Relaxed structures from a DFT study of La on Sb's site in BiSbTe3 (P2/m)

They can include metastable forms and reference structures, such as a clean host or a free molecule. Learned potentials proposed many of the starting structures, and made any amorphous part.

A periodic cell (Bi10LaSb9Te30), relaxed in r2SCAN+rVV10 with forces of up to 0.11 eV/Å left:
50
Lattice="-7.5259 8.6777 0.0044 5.0161 4.3389 10.3884 2.5098 8.6777 -10.3928" pbc="T T T"
Te -5.009 17.351 -10.362
Sb 1.28 10.86 -8.387
Bi -2.532 13.017 -8.404
Te 0.095 8.673 -6.664
Te 0.07 13 -6.721
Te 3.732 10.856 -6.628
Te -3.758 15.168 -6.622
Te -1.216 6.506 -3.788
Te 2.455 8.528 -3.806
Te -1.343 10.82 -3.81
Te -1.171 15.17 -3.761
Te -5.113 12.988 -3.689
Te 2.5 13.188 -3.729
Bi -2.52 8.66 -2.061
Bi -2.509 12.988 -2.054
Bi 5.033 13.03 -2.063
Bi -2.515 17.308 -2.084
Sb 1.256 6.484 -2.046
Sb -6.292 10.824 -1.987
La 1.274 10.835 -1.972
Sb 1.285 15.208 -1.991
Te -0.009 4.325 0.003
Te -3.764 6.502 0.006
Te 3.732 6.509 -0.025
Te -0.028 8.652 0.001
Te -3.743 10.842 -0.002
Te 3.831 10.869 0.005
Te 0.02 13.038 0.01
Te 3.779 15.178 -0.006
Te -0.014 17.359 0.01
Bi 2.506 4.355 2.017
Sb -1.259 6.48 2.018
Bi -5.02 8.69 2.029
Bi 2.516 8.682 2.039
Sb -1.238 10.848 2.006
Sb -1.263 15.222 2.01
Sb 6.342 10.863 2.053
Bi 2.508 13.036 2.054
Te 1.251 6.527 3.742
Te -2.403 8.663 3.686
Te 5.097 8.665 3.715
Te -2.42 12.987 3.687
Te 1.161 15.194 3.725
Te 1.226 10.843 3.764
Te 3.833 6.528 6.617
Te -3.736 10.839 6.622
Te -0.088 8.731 6.713
Te -0.125 13.013 6.71
Bi 2.529 8.671 8.35
Sb -1.289 10.842 8.409

A periodic cell (Bi10LaSb9Te30, charge +2), relaxed in r2SCAN+rVV10 with forces of up to 0.18 eV/Å left:
50
Lattice="-7.5259 8.6777 0.0044 5.0161 4.3389 10.3884 2.5098 8.6777 -10.3928" pbc="T T T"
Sb 1.249 10.795 -8.352
Bi -2.494 13.004 -8.388
Te 0.121 8.677 -6.654
Te 0.071 12.906 -6.657
Te -3.746 15.207 -6.586
Te 2.678 9.43 -3.905
Te -1.219 6.502 -3.771
Te -1.339 10.84 -3.762
Te 2.527 12.641 -3.809
Te -1.202 15.194 -3.775
Te -5.154 12.958 -3.697
Bi -2.515 8.652 -2.061
Bi 5.057 12.931 -2.093
Bi -2.567 13.033 -2.061
Bi -2.472 17.408 -2.124
Sb 1.167 6.321 -1.964
Sb -6.296 10.735 -2.045
Sb 1.22 15.276 -1.975
La 1.076 10.852 -1.606
Te 0.048 4.385 -0.126
Te 3.745 6.596 -0.052
Te 0.051 17.268 -0.1
Te -3.731 6.43 0
Te -3.762 10.842 -0.036
Te 3.779 15.163 -0.038
Te 0.001 21.626 -0.011
Te -0.101 8.543 0.106
Te 3.839 10.858 0.089
Te -0.086 13.178 0.131
Bi 2.561 4.428 1.925
Bi -4.993 8.649 1.926
Bi 2.439 13.033 2.047
Sb -1.272 6.458 2.077
Bi 2.497 8.686 2.116
Sb -1.292 10.839 2.064
Sb 6.347 10.885 2.148
Sb -1.305 15.282 2.116
Te 1.308 2.179 3.58
Te -2.433 8.627 3.704
Te -2.469 13.018 3.715
Te 1.221 6.46 3.788
Te 5.046 8.743 3.818
Te 1.191 10.869 3.793
Te 1.139 15.208 3.754
Te 3.777 6.47 6.574
Te -3.589 10.866 6.595
Te -0.084 12.998 6.649
Te -0.098 8.68 6.662
Bi 2.473 8.617 8.29
Sb -1.203 10.857 8.383

A periodic cell (Bi20LaSb19Te60), relaxed in r2SCAN+rVV10:
100
Lattice="10.0357 4.3389 -10.3972 -2.5098 13.0166 10.3928 12.5419 4.3389 10.384" pbc="T T T"
Te 7.595 4.351 -6.708
Te 11.227 6.522 -6.641
Te 6.18 6.507 -3.861
Te 10.049 4.176 -3.765
Te 13.873 6.502 -3.789
Te 10.04 8.839 -3.777
Bi 5.008 4.351 -2.074
Bi 12.569 8.709 -2.081
La 8.774 6.511 -1.981
Sb 16.297 6.506 -2.013
Sb 8.794 10.886 -2.047
Te 11.28 10.837 -0.052
Te 3.759 2.167 -0.004
Te 7.513 4.316 -0.003
Te 3.769 6.513 -0.023
Te 11.325 6.505 -0.009
Te 7.51 8.699 -0.005
Te 15.064 8.677 -0.022
Te 22.571 8.688 -0.004
Te 7.516 13.038 -0.012
Bi 2.495 4.348 2.013
Bi 10.03 4.33 2.029
Sb 6.276 6.513 2.004
Sb 13.861 6.517 2.022
Bi 2.503 8.691 1.991
Bi 10.033 8.685 2.019
Bi 17.555 8.686 2.002
Sb 6.271 10.89 2.021
Sb 13.814 10.854 1.954
Sb 21.333 10.852 1.992
Bi 10.034 13.014 1.983
Bi 17.55 13.016 2.019
Sb 6.299 15.194 1.972
Sb 13.817 15.178 1.97
Bi 10.016 17.358 2.014
Te 5.08 4.352 3.688
Te 8.717 6.514 3.742
Te 1.207 6.555 3.711
Te 5.081 8.684 3.681
Te 12.609 8.69 3.675
Te 8.728 10.85 3.736
Te 16.191 10.853 3.708
Te 5.083 13.032 3.686
Te 12.608 13.011 3.658
Te 20.136 13.033 3.683
Te 8.737 15.151 3.706
Te 16.236 15.191 3.738
Te 12.605 17.342 3.688
Te 16.257 6.515 3.75
Te 3.864 6.525 6.623
Te 11.357 6.504 6.619
Te 11.356 10.838 6.617
Te 3.835 10.852 6.624
Te 3.832 15.183 6.612
Te 11.387 15.159 6.618
Te 18.879 15.194 6.588
Te 7.464 4.337 6.684
Te -0.068 8.728 6.692
Te 7.464 8.674 6.684
Te 14.959 8.655 6.687
Te 7.46 12.966 6.69
Te 14.962 13.026 6.681
Te 14.988 17.354 6.677
Bi 10.044 4.34 8.344
Bi 10.049 8.679 8.343
Bi 10.052 13.008 8.348
Bi 17.557 13.017 8.294
Sb 6.283 15.155 8.347
Bi 10.064 17.326 8.312
Bi 17.58 17.358 8.333
Sb 6.274 6.506 8.384
Sb 13.779 6.506 8.385
Bi 2.526 8.692 8.352
Sb 6.259 10.837 8.388
Sb 13.779 10.847 8.382
Sb -1.269 10.868 8.394
Bi 2.527 13.029 8.353
Sb 13.799 15.195 8.384
Te 8.789 6.515 10.386
Te 5.015 8.673 10.383
Te 12.542 8.683 10.379
Te 8.779 10.846 10.38
Te 1.259 10.853 10.375
Te 5.01 13.001 10.392
Te 12.543 13.022 10.37
Te 8.783 15.185 10.374
Te 16.319 15.208 10.365
Te 12.553 17.363 10.38
Te 16.309 19.534 10.368
Sb 11.306 10.857 12.372
Bi 7.514 13.013 12.406
Sb 3.752 15.145 12.418
Sb 11.304 15.191 12.366
Bi 15.043 17.353 12.381
Te 10.104 13.031 14.064
Te 6.211 15.189 14.144
Te 13.736 15.198 14.117
Te 10.103 17.357 14.075
Te 8.851 15.195 17.009
Te 12.478 17.361 17.078

A periodic cell (Bi10LaSb9Te30), relaxed in HSE06:
50
Lattice="-7.5259 8.6777 0.0044 5.0161 4.3389 10.3884 2.5098 8.6777 -10.3928" pbc="T T T"
Te 2.52 8.677 -10.356
Sb 1.285 10.872 -8.401
Bi -2.532 13.02 -8.424
Te 0.097 8.681 -6.696
Te 3.715 10.862 -6.662
Te 0.082 13.005 -6.742
Te -3.769 15.167 -6.665
Te -1.203 6.503 -3.75
Te 2.49 8.486 -3.766
Te -1.379 10.826 -3.789
Te -5.124 12.975 -3.659
Te 2.519 13.217 -3.704
Te -1.154 15.159 -3.725
Bi -2.522 8.659 -2.055
Bi -2.498 17.291 -2.069
Sb 1.262 6.468 -2.038
Sb -6.289 10.815 -1.975
La 1.269 10.837 -1.96
Bi -2.521 12.986 -2.042
Bi 5.042 13.032 -2.047
Sb 1.289 15.212 -1.987
Te -0.012 4.32 0.013
Te -3.768 6.498 0.014
Te 3.728 6.509 -0.021
Te -0.026 8.656 -0.01
Te -3.743 10.838 0.001
Te 3.82 10.866 -0.006
Te 0.013 13.032 -0.004
Te 3.777 15.179 -0.004
Te -0.011 17.361 0.025
Bi 2.506 4.356 2.002
Sb -1.263 6.486 2.017
Bi -5.025 8.697 2.015
Bi 2.509 8.685 2.02
Sb -1.241 10.853 2.001
Sb 6.347 10.88 2.046
Bi 2.509 13.034 2.037
Sb -1.259 15.232 2.008
Te 1.239 6.534 3.699
Te -2.406 8.671 3.661
Te 5.098 8.668 3.677
Te 1.208 10.848 3.723
Te -2.421 12.993 3.657
Te 1.151 15.189 3.687
Te 3.853 6.524 6.659
Te -0.089 8.736 6.743
Te -3.722 10.834 6.662
Te -0.135 12.999 6.738
Bi 2.536 8.671 8.365
Sb -1.29 10.835 8.419

A periodic cell (Bi10LaSb9Te30, charge +2), relaxed in HSE06 with forces of up to 0.18 eV/Å left:
50
Lattice="-7.5259 8.6777 0.0044 5.0161 4.3389 10.3884 2.5098 8.6777 -10.3928" pbc="T T T"
Bi -2.46 12.99 -8.378
Sb 1.243 10.812 -8.319
Te 0.119 8.711 -6.671
Te 0.066 12.887 -6.624
Te -3.735 15.226 -6.635
Te 2.711 9.525 -3.949
Te 2.648 12.339 -3.872
Te -1.239 6.47 -3.766
Te -1.339 10.841 -3.712
Te -5.166 12.946 -3.698
Te -1.241 15.234 -3.72
Bi -2.519 8.638 -2.072
Bi 5.104 12.922 -2.062
Bi -2.595 13.035 -2.067
Bi -2.459 17.464 -2.095
Sb 1.126 6.254 -1.961
Sb -6.297 10.733 -2.045
Sb 1.167 15.394 -1.898
La 1.05 10.811 -1.565
Te 0.038 4.386 -0.143
Te 3.746 6.626 -0.071
Te 0.059 17.305 -0.1
Te -3.714 6.405 0.014
Te -3.746 10.844 -0.04
Te 3.745 15.175 -0.04
Te 0.014 21.634 -0.011
Te -0.133 8.501 0.131
Te 3.823 10.867 0.083
Te -0.081 13.177 0.122
Bi 2.564 4.437 1.855
Bi -4.982 8.647 1.886
Bi 2.393 13.038 2.019
Sb -1.269 6.464 2.135
Bi 2.506 8.689 2.085
Sb -1.29 10.84 2.076
Sb -1.317 15.259 2.137
Sb 6.333 10.916 2.2
Te 1.312 2.206 3.46
Te 1.247 6.462 3.737
Te -2.435 8.641 3.7
Te -2.479 13.02 3.68
Te 1.137 15.193 3.733
Te 5.049 8.733 3.807
Te 1.199 10.869 3.76
Te 3.785 6.453 6.61
Te -0.116 8.708 6.681
Te -3.552 10.879 6.656
Te -0.09 13.003 6.66
Bi 2.448 8.604 8.287
Sb -1.173 10.89 8.4

A periodic cell (Bi10LaSb9Te30), relaxed in DD-RSH-CAM:
50
Lattice="-7.5259 8.6777 0.0044 5.0161 4.3389 10.3884 2.5098 8.6777 -10.3928" pbc="T T T"
Te -5.007 17.354 -10.356
Sb 1.284 10.869 -8.394
Bi -2.53 13.019 -8.411
Te 0.101 8.68 -6.671
Te 0.08 13.001 -6.72
Te 3.719 10.862 -6.631
Te -3.762 15.165 -6.634
Te -1.208 6.503 -3.781
Te 2.474 8.501 -3.795
Te -1.363 10.824 -3.814
Te -1.16 15.164 -3.754
Te -5.123 12.979 -3.681
Te 2.509 13.208 -3.726
Bi -2.521 8.658 -2.065
Bi -2.517 12.987 -2.054
Bi 5.039 13.031 -2.061
Bi -2.505 17.298 -2.081
Sb 1.257 6.474 -2.043
Sb -6.291 10.818 -1.98
La 1.269 10.837 -1.968
Sb 1.284 15.21 -1.988
Te -0.01 4.323 0.009
Te -3.767 6.501 0.011
Te 3.728 6.508 -0.024
Te -0.029 8.651 -0.003
Te -3.743 10.838 -0.001
Te 3.828 10.867 0.001
Te 0.014 13.037 0.004
Te 3.776 15.178 -0.006
Te -0.013 17.359 0.018
Bi 2.507 4.355 2.014
Sb -1.26 6.484 2.021
Bi -5.022 8.696 2.028
Bi 2.513 8.686 2.033
Sb -1.237 10.85 2.003
Bi 2.509 13.034 2.049
Sb -1.26 15.228 2.011
Sb 6.348 10.874 2.052
Te 1.247 6.534 3.729
Te -2.403 8.669 3.682
Te 5.1 8.669 3.703
Te -2.418 12.989 3.679
Te 1.151 15.191 3.712
Te 1.214 10.845 3.754
Te 3.848 6.524 6.628
Te -3.727 10.836 6.631
Te -0.092 8.734 6.721
Te -0.134 13.004 6.716
Bi 2.532 8.67 8.352
Sb -1.292 10.838 8.415

A periodic cell (Bi10LaSb9Te30, charge +2), relaxed in DD-RSH-CAM:
50
Lattice="-7.5259 8.6777 0.0044 5.0161 4.3389 10.3884 2.5098 8.6777 -10.3928" pbc="T T T"
Bi -2.486 13 -8.385
Sb 1.251 10.801 -8.34
Te 0.122 8.689 -6.663
Te 0.077 12.899 -6.644
Te -3.736 15.204 -6.597
Te 2.699 9.451 -3.926
Te -1.219 6.492 -3.78
Te -1.324 10.839 -3.756
Te 2.524 12.64 -3.828
Te -1.205 15.196 -3.764
Te -5.162 12.953 -3.704
Bi -2.519 8.648 -2.076
Bi 5.044 12.932 -2.101
Bi -2.57 13.024 -2.067
Bi -2.472 17.413 -2.131
Sb 1.16 6.306 -1.967
Sb -6.298 10.734 -2.048
Sb 1.224 15.277 -1.974
La 1.088 10.843 -1.619
Te 0.047 4.389 -0.128
Te 3.739 6.595 -0.05
Te 0.057 17.257 -0.102
Te -3.73 6.431 0.008
Te -3.76 10.841 -0.034
Te 3.781 15.164 -0.034
Te 0 21.626 -0.009
Te -0.113 8.538 0.108
Te 3.841 10.858 0.087
Te -0.077 13.177 0.123
Bi 2.559 4.428 1.927
Bi -4.996 8.66 1.933
Bi 2.434 13.03 2.04
Sb -1.273 6.459 2.093
Bi 2.5 8.693 2.114
Sb -1.289 10.842 2.067
Sb -1.305 15.281 2.123
Sb 6.346 10.884 2.165
Te 1.289 2.191 3.6
Te -2.426 8.631 3.707
Te -2.464 13.016 3.715
Te 1.23 6.467 3.781
Te 5.045 8.737 3.835
Te 1.195 10.871 3.79
Te 1.136 15.198 3.752
Te 3.779 6.47 6.574
Te -3.591 10.873 6.6
Te -0.096 12.991 6.645
Te -0.108 8.691 6.664
Bi 2.471 8.617 8.285
Sb -1.208 10.855 8.389
